formula	space group	method	remark	mixing enthalpy with respect to Cm Ca3Bi3As2PS3 and Cm Ca3Bi3As2PSe3 [meV atom⁻¹]
Ca3Bi3As2PSeS2	P1	AM05	doubtful: it includes the strain energy of another functional's geometry	2.604
Ca3Bi3As2PSe2S	P1	WC	doubtful: it includes the strain energy of another functional's geometry	2.587